We ran r2SCAN on Y4PSe2Te [P2/m] and found that its ΔEf is -1.9 eV/atom.
When Au2In5 [C2/m] is calculated with PBEsol, the ΔEf is -0.1 eV/atom.
We ran MACE-MPA-0+D3(BJ) (machine-learned potential) on K2SeCl2Br4 [I4/m] and found that its ΔEf is -1.3 eV/atom.
When MnZn3Te2Se2 [Cmm2] is calculated with vdW-DF-cx (remark: not the ground state; doubtful: it includes the strain energy of another functional's geometry), the ΔEf is -0.4 eV/atom.
We ran MACE-MPA-0 (machine-learned potential) on Cd3Zn4S5Se2 [R3m] and found that its ΔEf is -0.7 eV/atom.
When Hf2ZrSnTe6S2 [P2/m] is calculated with rev-vdW-DF2, the ΔEf is -0.8 eV/atom.
We ran r2SCAN on Pt7AuSn [Imm2] and found that its ΔEf is -0.1 eV/atom.
When InGaNAs [Pmm2] is calculated with r2SCAN, the ΔEf is -0.2 eV/atom.
We ran r2SCAN on ordered HgSe0.4Te0.6 [Immm] and found that its ΔEf is -0.1 eV/atom.
We ran MACE-MPA-0 (machine-learned potential) on Mo2CrPdN [P4/mmm] and found that its ΔEf is -0.2 eV/atom.
When MgZrPt [P-62m] is calculated with MS0, the ΔEf is -0.8 eV/atom.
We ran PET-OMAD-S (machine-learned potential) on Sc3RuIr2Pb3 [P-62m] and found that its ΔEf is -0.5 eV/atom.
We ran PBEsol on ZrSc2Pt3Hg3 [Amm2] and found that its ΔEf is -0.7 eV/atom.
We ran MACE-MPA-0 (machine-learned potential) on Sc2Pt9Ga [P4/mmm] and found that its ΔEf is -0.9 eV/atom.
We ran HSE06 on LaPdP [P63/mmc] (remark: doubtful: it includes the strain energy of another functional's geometry) and found that its ΔEf is -1.5 eV/atom.
When YScTl2Se4 [P-1] (P-1-type ordering) is calculated with PBEsol, the ΔEf is -1.3 eV/atom.